* In2Ga2SSe3 [Pm, monoclinic], -3.6% biaxial (001) strain at constant perpendicular cell length: HSE06+D3 effective mass of electrons 0.27 mₑ